First-principles data

Compound	Symmetry	System	Method	Result	experimental value
Cu$_{15}$Ni$_2$Y$_2$	R-3m	-	r²SCAN	ΔH$_f$ -0.12 eV atom⁻¹	-
WC-type HfS	P-6m2	(10-11) face	r²SCAN	adsorption energy of intact CH$_4$ (r²SCAN) -0.28 eV	-
SnBiO$_2$Br	Cmcm	-	r2SCAN+rVV10	weighted surface energy of the Wulff shape 0.52 J/m2; percentage of total facet area from the dominant form in the equilibrium morphology 25 %; Wulff shape flatness 1.02; equilibrium crystal shape (ECS) elongation 1.24; equilibrium morphology sphericity 0.96; 5 nm particle formation energy -1.245 eV atom⁻¹	-
Mo$_2$MgO$_7$	P2$_1$/c	native Mg interstitial ($\mathrm{Mg_{i}}$)	the study of a defect (r2SCAN, against HSE06's band edges)	defect formation energy E$_f$ (E$_F$ at midgap, most favorable chemical potentials) 1.73 eV; interstitial formation energy at mid-gap (elemental reference) -3.73 eV	-
Cu2InAlS4	I-4	-	derived from HSE06, and from the study of doping limits (r2SCAN+rVV10, against HSE06's band edges)	Fermi energy range ΔE$_F$ between the two doping limits 1.71 eV	-
Pt$_5$B$_2$	C2/c	-	r2SCAN+rVV10	mean atomic volume 12.8 Å^3/atom	-
Zr$_4$BN$_2$	P4$_1$22	(110) face, slab: large	BEEF-vdW, on RPBE's structures	CO adsorption energy (BEEF-vdW) -3.60 eV	-
orthorhombic AlLuO$_3$	-	neutral vacancy on the Al sublattice ($\mathrm{V_{Al}}$)	r²SCAN	vacancy-induced Δμ$_{tot}$ 3 Bohr magnetons	-
InSbSe	C2/m	(001) face	r2SCAN+rVV10	work function Φ 5.25 eV	-
Ga$_2$FeMn	I4/mmm	-	r²SCAN	ΔH$_f$ -0.17 eV atom⁻¹	-
BiSc7S5	Cmcm	-	r2SCAN+rVV10	mean atomic volume 19.1 Å^3/atom	-
Y4Ga2O9	P21/c	-	G0W0 with spin-orbit coupling	calculated band gap 6.03 eV	-
InCu$_2$Sc$_6$	Immm	-	r²SCAN	ΔH$_f$ -0.27 eV atom⁻¹	-
Ag2CdSiSe3S	Cm	Cd on Si's site	r2SCAN+rVV10, against HSE06's band edges	ionization energy of the deepest defect level, measured from the nearer band edge 0.50 eV	-
Al$_4$CdSb$_4$S	I-4	-	HSE06+D3	calculated minimum direct band gap 1.93 eV; calculated energy gap including spin-orbit interaction 1.72 eV; density ρ 4.58 g/cm^3; E$_{hull}$ (compound itself excluded from the hull) 89 meV/atom	-
Ag8Zn3Sc4VF28	P-1	-	HSE	calculated band gap 0.22 eV	-
AlSiCN	P3m1	-	DD-r2SCANH	calculated band gap 5.04 eV	-
CrCsF$_4$	P-62m	-	r2SCAN+U	maximum magnetic moment on an individual atom 2.35 Bohr magnetons; net magnetization 0.00 T; min(E$_{non}$-FM) − E$_{FM}$ -17 meV per magnetic atom	-
Al$_2$ZnTe$_4$	I-4	-	r²SCAN	ΔH$_f$ -0.58 eV atom⁻¹	-
MnSrP$_2$O$_7$	P2$_1$/c	-	r2SCAN+U	compression modulus 68 GPa	-
NbTa$_2$C$_3$	Immm	-	r²SCAN	density ρ 12.17 g/cm^3; E$_{hull}$ (compound itself excluded from the hull) 13 meV/atom; E$_{coh}$ 8.21 eV atom⁻¹; electronic density of states at the Fermi level N(E$_F$) 0.31 per eV per atom	-
Y$_3$Ge$_7$	Cmmm	(010) face	the study of adsorption in BEEF-vdW (on RPBE's structures)	BEEF-vdW ensemble spread of the O* binding energy 0.47 eV	-
Y5Te7	C2/m	-	r2SCAN+rVV10	compression modulus 39 GPa	-
RuAsS	P2$_1$	-	HSE	calculated band gap 0.75 eV	RuAsS (arsenopyrite type, P21/c): optical gap = 1.2 eV (298 K, approximate, diffuse reflectance)